DFT results

Formula & System & Functional & Remark & Result \\
\hline
NH$_3$-mediated Ge–O cleavage of Ge(OH)$_3$-OSiH$_3$ in water (cluster model for the oxide of SiGe) & 3 further explicit waters, etchant at 1 mol/L, an alternative to the lowest path found, associative path & LC-ωPBE-D3(BJ)/SMD//B3LYP-D4 & this method missed its lab check & Gibbs energy barrier at 25 °C (largest rise from the reactants or any minimum reached first) 83.6 kJ/mol \\
the gas-phase ion-pair formation e⁻ + tBu-amd → (CH3)2CNC(CH3)NC(CH3)3⁺ + CH3⁻ + e⁻ & parent molecule: the neutral radical of the N,N'-di-tert-butylacetamidinato ligand & ωB97M-V//ωB97X-D3(BJ) & not checked against measurements & thermochemical threshold energy at 0 K 8.38 eV \\
polar orthorhombic (Pca21) ZrO2 with Ce on 9.38% of the cation sites & stress-free, one quasi-random Zr29Ce3O64 cell, uniform polarization reversal with the polar and spacer layers swapping roles & DFT-LDA & the same calculation in r2SCAN+rVV10 missed its lab check; real films switch at far lower fields & intrinsic coercive field from the path's steepest slope (forward) 7.5 MV/cm; intrinsic coercive field from the path's steepest slope (backward) 7.5 MV/cm \\
gaseous GaMe2(nPr)⁻ & doublet, anion of: dimethyl(propyl)gallium & ωB97X-D3(BJ) & the ion is at best metastable & zero-point energy 4.424 eV \\
SrF2(111) & reaction Sr* + F* + CH3OH(g) → Sr(OCH3)* + HF(g) at a top Sr atom (originally bonded to 7 F), 1.29 nm² cell & RPBE//r2SCAN+rVV10 & not checked against measurements & reaction energy of the ligand's uptake 1.00 eV \\
Si(100)-(2×1), with one NH2 and one H on each dimer, and every NH2 on the same side of the row & band of the antisymmetric N-H stretch of weakly hydrogen-bonded NH2 bonded to Si (one mode per cell) at the reacting site after the step N-H* + SiMe3(NMe2) → N-SiMe3* + HNMe2, 1.2 nm² cell & DFT (PBEsol) & not checked against measurements; the product may have lower forms & infrared intensity (per cell, field normal to the surface) 5.2 km/mol \\
EtSH adsorbed on a free sheet of graphene & coverage 0.77 per nm², intact & r2SCAN+rVV10 & not checked against measurements & adsorption energy (negative if bound) -0.32 eV \\
Ge & tin-fluorine pair (Sn$_{Ge}$–F$_{i}$), at the measured lattice, charge -1, atom: Ge with 3 Ge at 2.42 to 2.45 Å, 1 Sn at 2.58 Å and 1 F at 2.94 Å, 2.6 Å from the defect & r2SCAN ΔSCF & such values missed their lab check; one k-point can split like atoms by about 0.3 eV & core-level Ge 2p binding-energy shift (relative to the perfect crystal) -0.45 eV; initial-state part of the Ge 2p shift (relative to the perfect crystal) -0.42 eV; final-state (screening) part of the Ge 2p shift (relative to the perfect crystal) -0.03 eV \\
a-Si$_2$N$_2$O (NH$_2$: 1.7 nm⁻², OH: 3.4 nm⁻², NH: 3.4 nm⁻²) & reaction O-[C3H9Si]* + MoO2Cl2 → O-MoOCl2(O[C3H9Si])* at a full inhibitor layer of (dimethylamino)trimethylsilane (bound by SiMe3(NMe2) + H* → SiC3H9* + C2H7N; 2.5 per nm²), 1.18 nm² cell & HSE06-D3(BJ)//r2SCAN+rVV10 & not checked against measurements; its edge-sharing tetrahedra may be unusually reactive; one patch of a glass that a learned potential made; the slab has a lower form & transition-state energy (relative to the separated reactants) 1.32 eV; activation barrier (from the adsorbed state) 1.88 eV; reaction energy (from the separated reactants to the adsorbed products) -0.26 eV \\
an extra N atom in amorphous Ta4N5 & in one cell, at the highest saddle of the easiest endless path, with nearby atoms N 1.39, Ta 2.03, Ta 2.07, Ta 2.41 Å away, without zero-point energy & PBEsol on rescaled r2SCAN geometries & not checked against measurements; an unconverged hop may be higher; exchange with the host's own atoms wasn't searched, and may be easier; for H in metallic glasses such barriers are mostly above the measured ones; a learned potential made the glass & activation energy of permeation (per atom, from N2 gas) 1.42 eV; activation energy of diffusion 3.43 eV \\
Y-doped wurtzite AlN with Y on 8.33% of cation sites & (0001) film at -3% biaxial strain, one quasi-random Al44Y4N48 cell & r2SCAN+rVV10 & - & volume per cation site 20.93 Å³; c/a ratio 1.668; mean internal parameter u 0.3749; mean in-plane stress (positive if tensile) -13.8 GPa \\
IrH(PF$_3$) adsorbed on Si-terminated IrSi(011) (axes b < a < c) & - & rev-vdW-DF2 & - & shortest bond from adsorbate Ir to surface Si 2.28 Å; shortest bond from adsorbate Ir to surface Ir 2.71 Å; Ir-P bond length within the adsorbate 2.17 Å; F-P bond length within the adsorbate 1.58 Å; Ir-H bond length within the adsorbate 1.61 Å \\
pair of neutral Li and Cr atoms in vacuum & lowest electronic state found, relative to the separate atoms & scalar-relativistic LDA & not checked against measurements & interaction energy (0.3 Å apart) 698.0 eV; interaction energy (0.35 Å apart) 475.4 eV; interaction energy (0.4 Å apart) 334.7 eV; interaction energy (0.45 Å apart) 243.3 eV; interaction energy (0.5 Å apart) 181.9 eV; interaction energy (0.6 Å apart) 107.9 eV \\
amorphous Ga$_2$O$_3$ with one O atom replaced by F & at an O site originally bonded to Ga at 1.81 Å, Ga at 1.87 Å, Ga at 1.92 Å, Fermi level at the conduction band minimum, against ½F2 and ½O2 & DD-PBE0 & a learned potential made the glass; not checked against measurements; one site in one model & formation energy (charge +1) 1.04 eV \\
pair of neutral S and Au atoms in vacuum & lowest electronic state found & scalar-relativistic r2SCAN & - & highest occupied orbital energy (0.7 Å apart) -3.05 eV; highest occupied orbital energy (0.8 Å apart) -6.41 eV; highest occupied orbital energy (0.9 Å apart) -6.35 eV; highest occupied orbital energy (1 Å apart) -5.96 eV; highest occupied orbital energy (1.1 Å apart) -5.57 eV; highest occupied orbital energy (1.2 Å apart) -5.35 eV \\
pristine Ir(111) & intact adsorbed O3, coverage 0.98 per nm² & r2SCAN on r2SCAN+rVV10 geometries & at best metastable, as a reacted form is lower & work function with the adsorbate 5.86 eV \\